DFT results

Compound; Case; Functional; Result; measured
wurtzite ZnO; P = 8 GPa; GLLB-SC; directionally averaged hole effective mass (harmonic mean) 0.685 m₀; ZnO (wurtzite, P63mc) at ambient pressure: hole mass = 0.59 m_e
β-SiC; -2% [110] uniaxial strain; GGA-PBEsol; "directionally averaged hole effective mass (harmonic mean) 0.502 m₀; total energy per atom referenced to zero strain 6.558 meV/atom; tension-positive uniaxial stress -9.579 GPa"; unstrained SiC (3C, F-43m): hole mass = 0.45 m_e